Calculated properties

## Al$_3$GaPSb$_3$ (Pm, No. 6)
DFT (LDA) results
remark: doubtful: it includes the strain energy of another functional's geometry
energy relative to the composition-weighted average of Ga$_4$PSb$_3$ and Al$_4$PSb$_3$ in their R3m forms: 14.97 meV atom⁻¹

## Ga$_2$SiS (I$\bar{4}$2d, No. 122), (110) surface, 5.9 Å thick film
HISS results
E$_{vac}$ − E$_{CBM}$: 4.6 eV

## Y4GaAsS2 (P2/m), O_S (site 2 of 2), 1 in every 8 substituted
DFT (LDA) results
average DOS within approximately ±0.4 eV of the Fermi level: 0.358 states/eV per atom

## β-potassium tetrahydridoborate, (100) surface, 4.6 Å thick film
LAK results
calculated smallest valence-to-conduction band gap at the same k-point: 6.202 eV

## MgTe2 (Pnnm), (010) surface, 14.1 Å film
DFT-r2SCAN results
E$_{vac}$ − E$_{VBM}$: 5.0 eV

## cubic barium metastannate, Sn-site B (BSn), 1 in every 8 substituted
r2SCAN+rVV10 results
ΔE$_{sub}$: 2.4 eV

## MgYAl (P6$_3$/mmc, No. 194)
SOGGA results
average DOS within approximately ±0.2 eV of the Fermi level: 0.331 states/eV per atom

## YZr$_2$Zn (P4mm, No. 99)
BEEF-vdW results
remark: doubtful: it includes the strain energy of another functional's geometry
E$_{form}$: -0.1 eV atom⁻¹

## BaHBr2 (P2/m), Eu substituting for Ba (10-fold site), 1 in 8
DFT-r2SCAN results
total spin moment m$_s$ of the cell: 7 μB
maximum local spin moment: 6.981 μB

## FeCoPt$_2$ (I4/mmm, No. 139)
DFT-r2SCAN results
average DOS within approximately ±0.4 eV of the Fermi level: 0.483 states/eV per atom
spin polarization near E$_F$: -39.81 %
maximum local spin moment: 3.373 μB

## BaMgAgGa (R3m), (11-20) surface, 7.0 Å film
DFT (LDA) results
work function φ: 3.1 eV

## ZnIn2SnO6 (R3)
DFT-r2SCAN results
lattice parameter a: 5.398 Å
unit-cell edge length c: 14.32 Å

## Ga$_5$Al$_3$N$_5$P$_3$ (P3m1, No. 156), Ga-site Si (SiGa) (site 4 of 5), 1 in every 15 substituted
DFT-PBEsol results
ΔE$_{sub}$: 0.1 eV

## CoPt$_3$Se$_8$ (R$\bar{3}$m, No. 166), atomically thin sheet, 2L
DFT-PBEsol results
average DOS within approximately ±0.2 eV of the Fermi level: 0.519 states/eV per atom

## B2 RuAl (Pm-3m), Co substituting for Ru, 1 in 16
HSEsol results
average DOS within approximately ±0.4 eV of the Fermi level: 0.530 states/eV per atom

## PtPdTeSe$_3$ (Pc, No. 7), (010) surface, 6.0 Å thick film
DFT-PBEsol results
average DOS within approximately ±0.2 eV of the Fermi level: 0.415 states/eV per atom

## Ag$_4$Al$_3$, (100) surface slab, ≈11-Å-thick layer, film plane {211} in the underlying cubic frame, outermost Ag exchanged for Cu
HSE12s results
average DOS within approximately ±0.2 eV of the Fermi level: 0.329 states/eV per atom

## FeCu$_4$SeS$_3$ (Cm, No. 8)
DFT-PBEsol results
average DOS within approximately ±0.4 eV of the Fermi level: 0.410 states/eV per atom
spin polarization near E$_F$: 37.01 %
maximum local spin moment: 2.903 μB
energy relative to the composition-weighted average of FeCu$_4$S$_4$ and FeCu$_4$Se$_4$ in their I$\bar{4}$2m forms: 0.902 meV atom⁻¹

## thortveitite-type In2Ge2O7 (C2/m)
DD-r2SCANH results
calculated largest energy gap near the Fermi level: 5.254 eV
calculated gap between the highest occupied and lowest unoccupied levels: 5.254 eV
measured: band gap 4.43 eV

## calcium aluminum silicon nitride (P2$_1$, No. 4), neutral He interstitial (He$_\text{i}$), pure-element reservoirs, 36-atom supercell
DFT-r2SCAN results
remark: doubtful: the cell isn't fully relaxed
E$_f$: 1.6 eV

## La$_2$Se$_3$S (Imm2, No. 44)
DFT-PBEsol results
cell volume per atom: 28 A^3/atom

## Ga$_4$Al$_4$N$_7$P (Cm, No. 8), neutral Ga on the Al site (GaAl) (site 4 of 4), pure-element reservoirs, 32-atom supercell
optB88-vdW results
remark: doubtful: it includes the strain energy of another functional's geometry
E$_f$: 2.2 eV

## CaRhSiN (P4/nmm, No. 129), (100) surface, 3.9 Å thick film
DFT-PBEsol results
remark: doubtful
work function φ: 3.6 eV

## Hf2TiTe6, neutral Hf vacancy in a sheet, 27-atom cell, from the pure elements
rev-vdW-DF2 results
remark: doubtful: it includes the strain energy of another functional's geometry
E$_f$: 4.3 eV